Simulation summary

Within DFT-r2SCAN, Sn2WZrS8 [C2/m, No. 12] (remark: without LO-TO splitting) is found to have a highest phonon wavenumber at q = 0 (without LO–TO splitting) of 358 cm-1.
Within DFT-r2SCAN, SrBi2HfO6 [R3] (remark: without LO-TO splitting) is found to have a highest phonon wavenumber at q = 0 (without LO–TO splitting) of 631 cm-1.